Calculated properties

With r2SCAN+rVV10, we obtain for Co6 cluster adsorbed on monolayer WS2 (lowest-lying isomer found, unreacted with the support) (remark: this method missed its lab check; rests on an intact structure that is metastable against reacting with the surface) a cluster binding energy per atom vs. separated adatoms on the surface (positive = bound) of 0.78 eV, an E_detach (one atom to an isolated adatom) of 1.49 eV, a cluster binding energy per atom with respect to atoms in vacuum (> 0 if bound) of 2.93 eV, a fragmentation energy, N → 4 + 2 atoms, both fragments adsorbed of 1.82 eV and a fragmentation energy, N → 3 + 3 atoms, both fragments adsorbed of 2.20 eV.
Calculations on an inhibitor layer of butylsilane (bound by SiH3(nBu) → SiC4H11* + ½ H2) on clean W(110) (supercell area of 1.48 nm²) with r2SCAN+rVV10 (remark: this method missed its lab check on layers' densities and losses; a denser layer of further products may form) yield a reaction energy per added molecule from 4 to 4.7 per nm² of -2.20 eV.
With binary-encounter-Bethe (BEB) theory on Hartree-Fock orbitals with an ωB97M-V threshold, we obtain for gaseous WHCl5 (name: pentachlorohydridotungsten) (remark: not checked against measurements; Hartree-Fock's electronic state may differ from DFT's) a total EI cross section (100 eV) of 18.4 Å², a total EI cross section (200 eV) of 14.5 Å², a total EI cross section (500 eV) of 8.40 Å² and a total EI cross section (1000 eV) of 5.06 Å².
With HSE06 on r2SCAN geometries, we obtain for a Ga atom (bonded to 5 O at 1.83 to 2.34 Å) in amorphous oxide with a metal composition of In:Ga:Zn = 1:3:2 (undefected host, quenched structure no. 4) (remark: such values missed their lab check; a learned potential made the glass) a ⁷¹Ga C_Q of 23.1 MHz.
Calculations on the reaction cyclo[CH(CH(CH3)2)CH2CH2CH(CH3)CH2CH2]* → cyclo[C(CH(CH3)2)CH2CH2CH(CH3)CH2CH2]* + H* on Ru(10-11) with harmonic transition-state theory on r2SCAN+rVV10//rev-vdW-DF2 (remark: the same calculation in rev-vdW-DF2 missed its lab check on barriers; a lower path, on which other bonds change too, may exist) yield a log10(kf/s⁻¹) at 200 °C of 0.6, a log10(kf/s⁻¹) at 300 °C of 2.7, a log10(kf/s⁻¹) at 400 °C of 4.2, a log10 of the reverse rate coefficient in s⁻¹ per surface site at 300 °C, for unit coverages of the reacting species of 1.1 and a log10 of the reactive sticking probability at 300 °C of -0.6.
With transition-state theory on r2SCAN+rVV10, we obtain for the etch step (*Si)2(*SiCl)GeCl + Cl2(g) → (*Si)2GeCl2 + *SiCl2 (Cl2 breaking the Ge-Si dimer bond) on Si0.5Ge0.5(100)-(2×1), with one Cl on each dimer atom (at a site where one Ge atom starts bonded to Cl at 2.16, Si at 2.40, Si at 2.41, Si at 2.46 Å, 1.22 nm² cell) (remark: this method missed its lab check on barriers; a lower path may exist; one random arrangement of the alloy) a log10 r (r in s⁻¹ per free site) from the gas phase at 1 Torr, 25 °C of -15.3, a log10 r (r in s⁻¹ per free site) from the gas phase at 1 Torr, 250 °C of -7.9, a log10 r (r in s⁻¹ per free site) from the gas phase at 1 Torr, 600 °C of -3.8, a log10 of the unimolecular rate constant in s⁻¹ at 25 °C, adsorbed state to transition state of -8.5 and a log10 of the unimolecular rate constant in s⁻¹ at 250 °C, adsorbed state to transition state of 0.0.
Calculations on SiH2(NHtBu)2 adsorbed on amorphous SiO2 with 4.1 Si-CH3 per nm² (intact molecule, surface coverage 0.69 nm^-2) with r2SCAN+rVV10 (remark: one small patch, and a learned potential made the glass) yield a shortest N-H···O hydrogen bond length, from adsorbate H to acceptor O of 2.17 Å.
Calculations on the zinc-blende phase of Al0.75Sc0.25N in which hafnium substitutes for 8.33% of the cations and carbon for 8.33% of the anions (fully relaxed, single Al32Sc12Hf4C4N44 SQS) with PBEsol (remark: not checked against measurements) yield an a-axis lattice constant of 4.554 Å.
With HSE06 (partly with r2SCAN force constants) + T-matrix and Boltzmann transport, we obtain for Mg on In's site in bixbyite In2O3 in Ia-3 (C2-symmetric In site, charge +1, no free-carrier scattering, 1e20 defects/cm³, 300 K, relaxation-time approximation) (remark: the same calculation in r2SCAN missed its lab check on dopants that give free carriers; the defect's scattering is probably a little low) a cut-off frequency below which phonon modes account for 50% of the lattice heat conduction of 1.4 THz and a MFP at the 50% point of the phonon thermal conductivity accumulation function of 120 nm.
Calculations on the gas-phase reaction InH2(NEt2) → InH + HNEt2 with transition-state theory on ωB97M-V//PBE0-D3(BJ) (remark: not checked against measurements) yield a log10 of the high-pressure-limit unimolecular rate constant k∞ in s⁻¹ at 200 °C of -9.4, a log10 of the high-pressure-limit unimolecular rate constant k∞ in s⁻¹ at 300 °C of -5.4 and a log10 of the high-pressure-limit unimolecular rate constant k∞ in s⁻¹ at 400 °C of -2.7.
Calculations on the Sc + Zn system (two neutral atoms in free space) (lowest-lying state found, unrestricted orbitals) with scalar-relativistic r2SCAN yield an expectation value of S² at a separation of 0.5 Å of 0.76, an expectation value of S² at a separation of 0.6 Å of 3.77, an expectation value of S² at a separation of 0.7 Å of 3.77, an expectation value of S² at a separation of 0.8 Å of 3.77, an expectation value of S² at a separation of 0.9 Å of 3.77 and an expectation value of S² at a separation of 1 Å of 3.77.
With PBEsol, we obtain for the Σ17 (410)[001] symmetric tilt grain boundary in fluorite NiSi2 (remark: not checked against measurements; a lower structure may exist) a GB energy of 1.102 J m-2.
With r2SCAN, we obtain for Al-site Si in AlN (lowest formation energy configuration for each q) (remark: not checked against measurements) a lowest principal value of the elastic dipole tensor for q = +1, EF = E_VBM (positive = expansive) of -8.0 eV, a P2 (principal elastic dipole components ordered P1 ≤ P2 ≤ P3, positive = expansive), q = +1, EF = E_VBM of -8.0 eV and a highest principal component of the elastic dipole tensor, P_max (charge state +1, Fermi level at the valence band maximum, positive for expansion of the host) of 2.1 eV.
With HSE06, we obtain for wurtzite Al0.75Sc0.25N with 2.08% Zn and 2.08% Si on the cation sublattice (fully relaxed, single Al34Sc12SiZnN48 SQS) a basal-plane static dielectric constant at fixed strain of 8.98 and a c-axis static dielectric constant, strain-clamped of 11.84.
Calculations on a 6-atom Zn cluster on monolayer WSe2 (lowest form found, unreacted with the surface) with rev-vdW-DF2 (remark: the same calculation in r2SCAN+rVV10 missed its lab check; a larger cell may hold a lower, longer shape) yield a cluster binding energy per atom vs. separated adatoms on the surface (positive = bound) of 0.20 eV, an E_detach (one atom to an isolated adatom) of 0.44 eV, an energy per metal atom referenced to the bulk phase of the metal of 0.76 eV, a cluster binding energy per atom with respect to atoms in vacuum (> 0 if bound) of 0.35 eV, a fragmentation energy, N → 4 + 2 atoms, both fragments adsorbed of 0.52 eV and a fragmentation energy, N → 3 + 3 atoms, both fragments adsorbed of 0.47 eV.
Calculations on the band of the antisymmetric C-H stretch of CH2 bonded to C and S (mixed with the antisymmetric C-H stretch of CH3 bonded to C; one mode per cell) at the reacting site after the step EtSH → SEt* + H* (EtSH dissociates at a bond to H) on clean Co(0001) (simulation cell of 0.8 nm²) with PBEsol (remark: such values missed their lab check in r2SCAN+rVV10; the product may have lower forms) yield an ω_harm of 3043 cm^-1.
With RPBE on r2SCAN geometries, we obtain for an Al interstitial defect in HfN in Fm-3m, #225 (remark: not checked against measurements; it pushes an atom of N off its site) a solution energy of Al relative to bulk Al of 8.59 eV.
With ωB97X-D3(BJ), we obtain for gaseous Mn(EtCp) (name: (ethylcyclopentadienyl)manganese) a vibrational zero-point energy of 3.823 eV.
Calculations on LuPtIn in P-62m, #189 (crystal structure from r2SCAN) with r2SCAN + Boltzmann transport with a constant relaxation time (remark: this method missed its lab check on Hall coefficients for a constant mean free path; so anisotropic that a polycrystal's value can lie far from the mean) yield an ordinary RH at 295 K (H ∥ a, low-field limit, negative if electron-like) of 2.72 ×10⁻¹⁰ m³/C, a low-field ordinary Hall coefficient RH at 295 K for B ∥ c of 16.2 ×10⁻¹⁰ m³/C and a directional mean of the ordinary Hall coefficient for ωcτ ≪ 1 at 295 K (RH < 0 for electrons) of 7.22 ×10⁻¹⁰ m³/C.
Calculations on an As interstitial defect in paratellurite (TeO2) with HSE06 (remark: this charge state isn't settled) yield a nearest-neighbour As–O distance, charge state +5 of 1.68 Å, a nearest-neighbour As–O distance, charge state +3 of 1.77 Å, a nearest-neighbour As–O distance, charge state +1 of 1.74 Å, a nearest-neighbour As–O distance, charge state -1 of 1.73 Å and a nearest-neighbour As–O distance, charge state -2 of 1.74 Å.
With harmonic transition-state theory on RPBE//rev-vdW-DF2, we obtain for the dissociation of adsorbed CHNH2 into adsorbed NH2 and CH on Si-terminated C49 TiSi2(021) (lattice parameters a < c < b) a log10(kf/s⁻¹) at 200 °C of 3.0, a log10(kf/s⁻¹) at 300 °C of 4.8, a log10(kf/s⁻¹) at 400 °C of 6.1 and a log10 of the reverse rate coefficient in s⁻¹ per surface site at 300 °C, for unit coverages of the reacting species of -9.8.
Calculations on the aqueous reaction CH3C(O)OOH + SnH3(SiH3) → CH3COOH + SnH3(OSiH3) (undissociated molecules at 1 mol/L in pure water, no explicit solvent) with PBE0-D3(BJ)/SMD//B3LYP-D4 (remark: checked against only a few measurements) yield a ΔG of reaction (25 °C) of -399.9 kJ mol⁻¹.
With r2SCAN+rVV10, we obtain for antipolar orthorhombic (Pbca) ZrO2 with Y on 3.12% of the cation sites and F on 1.56% of the anion sites (stress-free, one quasi-random Zr31YO63F cell) (remark: not checked against measurements) an energy relative to the polar orthorhombic Pca2_1 phase of -12.6 meV per formula unit.
Calculations on O vacancy with added N near the amorphous SiO2/amorphous InGaZnO4 interface (in the amorphous InGaZnO4, 1.3 Å away from interface 1) with r2SCAN (remark: one site in one model; a metastable level in HSE06; the glass itself may hold the carrier; the same calculation in HSE06 missed its lab check) yield a (+1/0) charge transition level above the VBM of amorphous InGaZnO4 of 0.33 eV.